First-principles data

## Si: the Si(001) surface with 2 N, 1 O and 1 H added, and 1 Si removed, structure 83b3d5
PBEsol results
energy referenced to the starting point: -0.07 eV